r2SCAN+rVV10 run on monoclinic ZrO₂(-111) hydroxylated to 4.5 bridged OH groups/nm², surface Zr atom (bonded to 6 O; 1.8 Å below the adsorbate-free surface's top heavy atom) beside reacted Hf(NEt2)4 (turned into C16H41HfN4 (with H from the slab, on O)), areal coverage of 0.56 per square nanometer (remark: other products may be lower) finished: shortest Zr-O bond distance = 2.09 Å, length of the longest zirconium–oxygen bond = 2.15 Å